Ag_Cr× (site 2 of 2) in tetragonal AgInCr2O8 (I-4) (cell size N_atoms = 24) was studied in PBE (remark: doubtful), where its total magnetic moment per cell equals 0.976 μB and its largest single-site spin moment (m_max) equals 0.162 μB.
orthorhombic TiSiO4 (Pmc21) was studied in PBEsol, where its softest optical mode frequency at q = 0 (negative if unstable) equals 36.54 cm-1, its average high-frequency dielectric constant equals 2.736 and its n∞ (orientational average) equals 1.654.
The (110) face of elpasolite Rb2NaCoF6 (6.1-Å-thick slab) was studied in HSE06, where its largest single-site spin moment (m_max) equals 3.291 μB.
Within SevenNet-0+D3(BJ) (machine-learned potential), orthorhombic Mg6SiGe2 (Immm) is found to have a heat of formation of -0.23 eV per atom.